| crystal | space group | case | theory | result |
|---|---|---|---|---|
| Ti₂CO₂ | I4̄m2, tetragonal | free-standing 2D crystal, N = 2 layers | optB88-vdW | conduction band minimum below the vacuum level 5.95 eV |
| Co₃Pd(100) | Imm2, orthorhombic | 6.4 Å slab | GGA-PBEsol | surface energy per unit area 2.51 J/m^2 |